First-principles data

Mn2Sb3O6Cl (P2/c, monoclinic); r2SCAN+U+rVV10; mean Bader charge (Mn) 1.53 e; mean Bader charge (Sb) 1.91 e; mean Bader charge (O) -1.33 e; mean Bader charge (Cl) -0.79 e
Ca2Au3Ga (Pmm2, orthorhombic); r²SCAN; mean Bader charge (Ca) 1.45 e; mean Bader charge (Au) -0.97 e; mean Bader charge (Ga) 0.01 e
V3W2Mo (Cmmm, orthorhombic); r²SCAN; mean Bader charge (V) 0.60 e; mean Bader charge (W) -0.67 e; mean Bader charge (Mo) -0.47 e
Mn4Co8GeSi3 (R-3m, rhombohedral); r²SCAN; mean Bader charge (Mn) 0.61 e; mean Bader charge (Co) -0.35 e; mean Bader charge (Ge) -0.08 e; mean Bader charge (Si) 0.13 e
Sr2Sb2S5 (Ima2, orthorhombic); r2SCAN+rVV10; mean Bader charge (Sr) 1.57 e; mean Bader charge (Sb) 1.21 e; mean Bader charge (S) -1.11 e
La4SnSiTe2 (P2/m); r2SCAN+rVV10; mean Bader charge (La) 1.55 e; mean Bader charge (Sn) -1.71 e; mean Bader charge (Si) -1.88 e; mean Bader charge (Te) -1.31 e
Pb3UO6 (Pnma, orthorhombic); r²SCAN; mean Bader charge (Pb) 1.36 e; mean Bader charge (U) 2.98 e; mean Bader charge (O) -1.18 e
Li9Mg3(PO4)4F3 (P63, hexagonal); r²SCAN; mean Bader charge (Li) 0.91 e; mean Bader charge (Mg) 1.78 e; mean Bader charge (P) 3.88 e; mean Bader charge (O) -1.64 e; mean Bader charge (F) -0.91 e
KAg2AlF6 (R-3); r²SCAN; mean Bader charge (K) 0.89 e; mean Bader charge (Ag) 0.79 e; mean Bader charge (Al) 2.64 e; mean Bader charge (F) -0.85 e
La6AmO12 (R-3, rhombohedral); r²SCAN; mean Bader charge (La) 2.14 e; mean Bader charge (Am) 2.51 e; mean Bader charge (O) -1.28 e
YCI (C2/m, monoclinic); r2SCAN+rVV10; mean Bader charge (Y) 1.86 e; mean Bader charge (C) -1.16 e; mean Bader charge (I) -0.70 e
Ca3Al2Ge4 (C2/m, monoclinic); r²SCAN; mean Bader charge (Ca) 1.38 e; mean Bader charge (Al) 1.59 e; mean Bader charge (Ge) -1.83 e
PdCr2O6 (Pnnm, orthorhombic); r2SCAN+U; mean Bader charge (Pd) 1.53 e; mean Bader charge (Cr) 2.09 e; mean Bader charge (O) -0.95 e
IrPtZnGa (Pmmm, orthorhombic); r²SCAN; mean Bader charge (Ir) -0.73 e; mean Bader charge (Pt) -0.79 e; mean Bader charge (Zn) 0.68 e; mean Bader charge (Ga) 0.84 e
Mg3Pd3In2 (Immm, orthorhombic); r²SCAN; mean Bader charge (Mg) 1.56 e; mean Bader charge (Pd) -1.58 e; mean Bader charge (In) 0.02 e
MoZnAl2 (I4/mmm, tetragonal); r²SCAN; mean Bader charge (Mo) -1.47 e; mean Bader charge (Zn) -0.35 e; mean Bader charge (Al) 0.91 e
CrAmOS2 (C2/m); r²SCAN; mean Bader charge (Cr) 1.48 e; mean Bader charge (Am) 1.93 e; mean Bader charge (O) -1.27 e; mean Bader charge (S) -1.07 e
ErCr6Ge6 (Amm2); r²SCAN; mean Bader charge (Er) 1.57 e; mean Bader charge (Cr) 0.50 e; mean Bader charge (Ge) -0.76 e
MgAg2Zn4 (Cm, monoclinic); r²SCAN; mean Bader charge (Mg) 1.56 e; mean Bader charge (Ag) -0.71 e; mean Bader charge (Zn) -0.03 e
CrFe4Co10Ge5 (R-3m); r²SCAN; mean Bader charge (Cr) 0.76 e; mean Bader charge (Fe) 0.45 e; mean Bader charge (Co) -0.19 e; mean Bader charge (Ge) -0.13 e
Y2Ag2Sn3 (Cmcm); r²SCAN; mean Bader charge (Y) 1.61 e; mean Bader charge (Ag) -0.50 e; mean Bader charge (Sn) -0.74 e
ZnRhTeO6 (P-31c, trigonal); r²SCAN; mean Bader charge (Zn) 1.46 e; mean Bader charge (Rh) 1.63 e; mean Bader charge (Te) 3.34 e; mean Bader charge (O) -1.07 e
Mn3Se2S4 (P3m1, trigonal); r2SCAN+rVV10; mean Bader charge (Mn) 1.28 e; mean Bader charge (Se) -0.51 e; mean Bader charge (S) -0.70 e
CeAg2TeO6 (R-3, rhombohedral); r²SCAN; mean Bader charge (Ag) 0.69 e; mean Bader charge (Ce) 2.42 e; mean Bader charge (Te) 3.44 e; mean Bader charge (O) -1.21 e